GaSe, Hg substituting for Ga in a sheet, under -1% of biaxial strain in its plane, 5.56% Hg
functional: PBEsol
remark: doubtful
work function Φ: 5.80 eV

CuAg4Al in Pm
functional: PBE
mean separation ⟨d⟩ between silver and its 12 closest neighbors: 2.866 Å